Simulation summary

According to BEEF-vdW, AlV5Zn2 (I4/mmm, tetragonal) has an average DOS within approximately ±0.2 eV of the Fermi level of 0.972 states/eV per atom.
At the HSE level, CoRh (Pnma, orthorhombic) (lattice fixed to that of CoNi) (remark: doubtful: it relaxed to a cell whose proportions differ from the given one's by over 8%) shows an average DOS within approximately ±0.2 eV of the Fermi level of 0.536 states/eV per atom, a spin polarization ratio near the Fermi energy of -57.27 % and a maximum site-projected spin moment of 2.253 μB.